Simulation summary

## tetragonal K2SCl4IBr in No. 79
r2SCAN-L results
ΔH_mix relative to K2SCl4Br2 (I4/m) and K2SCl4I2 (I4/m): 5.549 meV/atom